We ran PBEsol on trigonal Ag4 Se7 Te1 Y4 (P3m1) and found that its hole mass (harmonic mean over directions) is 0.281 m_e.
We ran PBEsol on a neutral Mn self-interstitial (Mn_i) in orthorhombic Mn1 N3 Ra1 (Cmcm) (30-atom simulation cell) and found that its largest shift of a host atom is 0.590 Å.
In experiments on undoped CuSbS2 (Pnma), the band gap is 1.5 eV. We ran HSE06 on Ga substituting for Sb (Ga_Sb) in chalcostibite CuSbS2 (on 1 of 8 sublattice sites) and found that its calculated widest gap near the Fermi level is 1.553 eV and its calculated gap between filled and empty levels is 1.553 eV.
When tetragonal Ca1 Ga4 V2 (101) (I4/mmm) (4.0 Å thick) is calculated with PBEsol+DMFT, the largest lasting moment of a d shell in the paramagnet is 0.350 μB, the largest instantaneous moment of a d shell is 1.851 μB and the mass enhancement of the quasiparticles is 1.169.
We ran WC on tetragonal SiS2 (I-42d) and found that its bulk modulus is 28 GPa.
When trigonal Ba1 F6 Mn1 Zn1 (P312) is calculated with PBEsol+DMFT, the largest lasting moment of a d shell in the paramagnet is 4.919 μB and the largest instantaneous moment of a d shell is 4.927 μB.
We ran r2SCAN on tetragonal Co1 Fe1 Mn10 Ni8 (I4/m) and found that its magnetic moment is 2.3 μB/atom.
We ran PBEsol on W2Ir3RhAl2 (I4mm) and found that its formation energy is -0.6 eV/atom.
When a neutral Mg antisite on the Sn site (Mg_Sn) in tetragonal In1 Mg7 Sn2 (I4/mmm) (30-atom host supercell, chemical potentials taken from the elemental phases) is calculated with HSE06 (remark: doubtful: it includes the strain energy of another functional's geometry), the formation energy is 1.7 eV.
We ran r2SCAN on Au substituting for Cd (Au_Cd) in orthorhombic As4 Cd2 Ge1 (Pnma) (on 1 of 8 sublattice sites) and found that its lattice constant a is 7.259 Å, its lattice constant b is 7.426 Å, its lattice constant c is 12.69 Å, its mean distance from the doped site to its 4 nearest neighbours is 2.628 Å and its change in volume per atom is -1.482 %.
We ran r2SCAN on the (010) surface of Co2V2O7 (C2/m) (8.5 Å film) (remark: doubtful: the cell isn't fully relaxed) and found that its magnetic moment is 0.5 μB/atom.
When triclinic As7 Nb2 P1 Ta2 (P1) is calculated with r2SCAN, the mean distance from P to its 6 nearest neighbours is 2.654 Å.